DFT results

compound, case, theory, "harmonic wavenumber (64-site cell, one k-point) [cm-1]"
diamond cubic Si, "substitutional nitrogen impurity paired with a substitutional carbon impurity, charge -1, C3v symmetry, local vibrational mode: the highest of 2, 2-fold degenerate", HSE06 at r2SCAN's lattice, 798